Simulation summary

MACE-MPA-0 (machine-learned potential) predicts that quaternary Heusler CrFeCoGe (space group F-43m) has a formation energy per atom of -0.05 eV per atom. PBEsol gives In6AsSb5 (space group Pmmm) a formation energy per atom of 0.08 eV per atom. rev-vdW-DF2 predicts that SnGe2S3 (space group P21/m, #11) has a formation energy per atom of -0.42 eV per atom. HSE06 predicts that BaNbP2 (space group R-3m, #166) (remark: doubtful: it includes the strain energy of another functional's geometry) has a formation energy per atom of -0.88 eV per atom. optB88-vdW predicts that TaNb4VC3 (space group Cm, #8) (remark: doubtful: it includes the strain energy of another functional's geometry) has a formation energy per atom of -0.54 eV per atom. PET-OMat-S+D3(BJ) (machine-learned potential) gives Al3Se2S (space group P3m1, #156) a formation energy per atom of -0.73 eV per atom. r2SCAN predicts that In2Al3P4Sb (space group Imm2, #44) has a formation energy per atom of -0.48 eV per atom. r²SCAN+rVV10 gives Ta2Ag9Ni (space group I4/mmm, #139) (I4/mmm order with 67% unlike pairs) (remark: doubtful: it includes the strain energy of another functional's geometry) a formation energy per atom of 0.54 eV per atom. PBEsol predicts that Heusler MnRu2Sb has a formation energy per atom of -0.08 eV per atom. PBEsol predicts that Hf5N4 (space group R-3m, #166) has a formation energy per atom of -1.74 eV per atom. PBEsol gives CdSiF6 (space group R-3) a formation energy per atom of -2.78 eV per atom. r2SCAN gives K2PdF3I (space group Amm2, #38) a formation energy per atom of -2.09 eV per atom.